formula & case & theory & nearest-neighbour C_ads–Rh_surf distance [angstrom] & C–O bond length in the adsorbate [angstrom] \\
\hline
CO(ad) on Rh(111) precovered with the same species at an areal density of 4.0 nm⁻² & supercell area of 1.01 nm² & rev-vdW-DF2 & 2.11 & 1.18 \\